DFT results

Within r2SCAN+rVV10, the reaction C2H4(g) → C2H4* (addition to dangling bonds; one C atom bonds to each site) at the two atoms of one dimer (bare Ge and bare Ge) on chlorine-passivated (2×1) reconstruction of the silicon (001) surface, outside the reaction site (2.36 nm² cell) (remark: not checked against measurements) is found to have a pre-reaction adsorption energy, negative when bound of -1.00 eV and a reaction energy with the separated reactants as the zero of energy, to the product of -1.77 eV.

Within ωB97M-V//r2SCAN+rVV10, the reaction O-H* + SiMe3(NMe2) → O-SiMe3* + HNMe2 (first ligand exchange) on α-quartz SiO2(10-10) with 7.6 vicinal silanols per nm² (1.31 nm² cell) (remark: not checked against measurements) is found to have a pre-reaction adsorption energy, negative when bound of -0.93 eV and an energy of the separated products relative to the separated reactants, at the best site found of -0.90 eV.